First-principles data

WSi$_2$, (4 3 $\bar{1}$)-oriented surface, vicinal to (110), C11b, unreconstructed, stoichiometric, most stable PBEsol step edge at the centre of the chemical-potential window, least coordinated atom Si, CN 5; r2SCAN+rVV10 on rescaled PBEsol geometries (remark: not checked against measurements); E$_{surf}$: 2.8 J m⁻²
free-standing (110) film of 10 cation layers cut from zinc blende (F-43m) GaN, hkl for a 4.5 × 4.5 × 4.5 Å cell, 2×2 in-plane cell, +6 H$_2$O per face per 57 Å²; one-shot HSE06 on r2SCAN+rVV10 orbitals and geometries (remark: the same calculation in r2SCAN+rVV10 missed its lab check); E$_{surf}$ (mean of both faces, relative to the crystal and free H2O at 0 K): -0.9 J m⁻²; mean H$_2$O uptake energy per molecule, relative to the adsorbate-free film (negative if downhill): -1.685 eV